crystal  space group  case  functional  remark  result
wurtzite GaN  P6<sub>3</sub>mc  defect pair of a Ge-on-Ga substitution and a Mg-on-Ga substitution, ground-state structure at each charge state q  HSE06 hybrid DFT  not checked against measurements  hydrostatic strain-induced shift in formation energy for charge state q = 0 at ΔV/V = -1.5% 27 meV; hydrostatic strain-induced shift in formation energy for charge state q = 0 at ΔV/V = +1.5% -28 meV; change in defect formation energy at -2% biaxial strain in the (001) plane for charge state 0 76 meV; change in defect formation energy at +2% biaxial strain in the (001) plane for charge state 0 -95 meV; change in defect formation energy at -1% strain under uniaxial stress along [100] for charge state 0, most favorable orientation 10 meV; change in defect formation energy at +1% strain under uniaxial stress along [100] for charge state 0, most favorable orientation -22 meV
reaction Ir(cod)(Cp)* → Ir(cod)* + (Cp)* on Ir(211)  -  cod: 1,5-cyclooctadiene  optB88-vdW//rev-vdW-DF2  the same calculation in rev-vdW-DF2 missed its lab check; an adsorbate's ring lies on the surface, and has nearly left its metal; the path may rise further; only an estimate, as no saddle converged  energy barrier for the surface reaction from the adsorbed initial state 1.34 eV
rock-salt SrO with 2 Ba for Sr in 16 formula units  -  one quasi-random cell, stress-free, space group Fmmm, pseudocubic axes a ≤ b ≤ c  PBEsol on r2SCAN+rVV10 geometries  not checked against measurements  mean O Born charge Z* parallel to a -2.49 e; bb component of the Born effective charge tensor averaged over O sites -2.49 e; average c-axis Born charge of oxygen -2.49 e
hydroxylated monoclinic HfO2(001), with 7.6 bridging OH per nm²  -  recoil ejection of Hf from the surface, kick along the outward normal to the Hf atom, which has 6 Hf-O bonds to the surface and lies 1.70 Å below the highest atom, 1.06 nm² cell at 0 K  r2SCAN molecular dynamics  not checked against measurements; may be off, as the trajectory didn't conserve energy well  estimated residual outward kinetic energy of HfO(OH)<sub>2</sub> after escape, for a recoil energy of 12.63 eV 0.27 eV